First-principles data

Compound & Functional & Remark & Result \\
\hline
amorphous C:H (28 at.% H, density 1.817 g/cm³) & r²SCAN+rVV10 & a learned potential made the glass & Young's modulus E 128 GPa; mean coordination number 3.17; mean bond length ⟨d⟩ 1.435 Å; ΔE$_{f}$ 0.266 eV per atom; pressure (p) 1.2 GPa \\
amorphous Si$_{0.723}$N$_{0.277}$:H (35 at.% H, density 2.247 g/cm³) & r²SCAN+rVV10 & a learned potential made the glass & Young's modulus E 96.5 GPa; mean coordination number 3.74; mean bond length ⟨d⟩ 2.027 Å; ΔE$_{f}$ -0.207 eV per atom; pressure (p) 4.7 GPa \\
amorphous SiC$_{1.564}$ (density 2.719 g/cm³) & r²SCAN+rVV10 & a learned potential made the glass & Young's modulus E 273 GPa; mean bond length ⟨d⟩ 1.848 Å; ΔE$_{f}$ 0.372 eV per atom; pressure (p) -6.4 GPa \\
amorphous Si$_{0.229}$C$_{0.771}$:H (30 at.% H, density 2.154 g/cm³) & r²SCAN+rVV10 & a learned potential made the glass & Young's modulus E 146 GPa; mean coordination number 3.55; mean bond length ⟨d⟩ 1.705 Å; ΔE$_{f}$ 0.224 eV per atom; pressure (p) 3.8 GPa \\
amorphous Si$_{0.926}$C$_{0.074}$:H (5 at.% H, density 2.430 g/cm³) & r²SCAN+rVV10 & a learned potential made the glass & Young's modulus E 128 GPa; mean bond length ⟨d⟩ 2.281 Å; ΔE$_{f}$ 0.260 eV per atom; pressure (p) 2.7 GPa \\
amorphous B:H (20 at.% H, density 1.748 g/cm³) & r²SCAN+rVV10 & a learned potential made the glass & Young's modulus E 160 GPa; mean coordination number 6.00; mean bond length ⟨d⟩ 1.790 Å; ΔE$_{f}$ 0.149 eV per atom; pressure (p) -2.0 GPa \\
amorphous Si$_{6}$N$_{3}$O (density 2.614 g/cm³) & r²SCAN+rVV10 & a learned potential made the glass & Young's modulus E 154 GPa; mean coordination number 3.48; mean bond length ⟨d⟩ 1.960 Å; ΔE$_{f}$ -0.840 eV per atom; pressure (p) -0.50 GPa \\
amorphous SiN$_{0.266}$ (density 2.633 g/cm³) & r²SCAN+rVV10 & a learned potential made the glass & Young's modulus E 145 GPa; mean coordination number 3.80; mean bond length ⟨d⟩ 2.148 Å; ΔE$_{f}$ -0.138 eV per atom; pressure (p) 2.6 GPa \\
amorphous Te-Sb (33 at.% Sb, balance Te) & r²SCAN+rVV10 & a learned potential made the glass & Young's modulus E 20.6 GPa; mean coordination number 2.61; ΔE$_{f}$ 0.0198 eV per atom \\
amorphous SiB$_{1.4}$C$_{7.6}$ (density 2.551 g/cm³) & r²SCAN+rVV10 & a learned potential made the glass & Young's modulus E 309 GPa; mean coordination number 3.48; mean bond length ⟨d⟩ 1.608 Å; ΔE$_{f}$ 0.492 eV per atom; pressure (p) 0.91 GPa \\
amorphous Si$_{0.282}$C$_{0.718}$:H (29 at.% H, density 2.230 g/cm³) & r²SCAN+rVV10 & a learned potential made the glass & Young's modulus E 155 GPa; mean coordination number 3.65; mean bond length ⟨d⟩ 1.760 Å; ΔE$_{f}$ 0.237 eV per atom; pressure (p) 3.8 GPa \\
amorphous B:H (27 at.% H, density 2.136 g/cm³) & r²SCAN+rVV10 & a learned potential made the glass & Young's modulus E 247 GPa; mean coordination number 6.25; mean bond length ⟨d⟩ 1.768 Å; ΔE$_{f}$ 0.155 eV per atom; pressure (p) 13 GPa \\